Calculated properties

According to a mean-field microkinetic model on RPBE//rev-vdW-DF2 (worse than guessing on published processes), the Mo5Si3 film grown by thermal ALD from successive MoCl5, Si2Cl6 and H2 exposures, in that order, on Si-terminated Mo5Si3(110) (doses: 10 Pa for 2 s then 100 Pa for 10 s then 100 Pa for 10 s, with 5 s purges) (remark: this model missed its lab check; saturation is unsure, as dense layers rebuild the surface; no growth of Mo5Si3; that may be false, as this functional puts deposition too far uphill) has a net Mo growth per cycle at 200 °C of 0.00 atoms/nm², a net Si growth per cycle at 200 °C of 0.00 atoms/nm², a net Mo growth per cycle at 300 °C of 0.00 atoms/nm² and a net Si growth per cycle at 300 °C of 0.00 atoms/nm².
At the level of a mean-field microkinetic model on RPBE//rev-vdW-DF2 (worse than guessing on published processes), thermal MoSi2 ALD on Si-terminated hexagonal MoSi2(10-11) using a MoCl4/SiH4 pulse sequence (doses: 10 Pa for 2 s then 100 Pa for 10 s, with 5 s purges) (remark: this model missed its lab check; some by-products' volatility is assumed; saturation is unsure, as dense layers rebuild the surface; self-limited growth; the amount may depend on the film's assumed reach) shows a net Mo growth per cycle at 400 °C of 6.4 atoms/nm² and a net Si growth per cycle at 400 °C of 13 atoms/nm².
At the level of a mean-field microkinetic model on optB88-vdW//rev-vdW-DF2 (worse than guessing on published processes), thermal ALD of molybdenum films on Mo(321) by sequential exposures to Mo(N(CH3)2)4 and Al(CH3)3 (doses: 10 Pa for 2 s then 100 Pa for 10 s, with 5 s purges) (remark: this model missed its lab check; every site acts as a step edge in the model; the model has no sink for the precursor's carbon, so any that stays limits growth; saturation is unsure, as dense layers rebuild the surface; no growth of Mo, with solid C favoured; that may be false, as this functional puts deposition too far uphill; not yet steady) shows a net Mo growth per cycle at 400 °C of 0.00 atoms/nm².